Simulation summary

amorphous InGaZnO4 of low density (4.75 g/cm³), O atom (bonded to 2 In and 2 Ga at 1.99 to 2.27 Å), defect-free, quenched sample 5
functional: r2SCAN
remark: such values missed their lab check; a learned potential made the glass
quadrupole coupling C_Q of ¹⁷O: 2.41 MHz
field-gradient asymmetry η: 0.70

amorphous In-Ga-Zn oxide (In:Ga:Zn = 1:1:4), O atom (bonded to 1 In and 3 Zn; 3.77 Å from the defect) at interstitial H (charge +1; as a hydroxyl; nearest metals Zn at 2.5 Å, In at 2.6 Å, Ga at 2.7 Å, In at 2.8 Å and Zn at 2.9 Å)
functional: r2SCAN
remark: such values missed their lab check; a learned potential made the glass
quadrupole coupling C_Q of ¹⁷O: 3.95 MHz
field-gradient asymmetry η: 0.23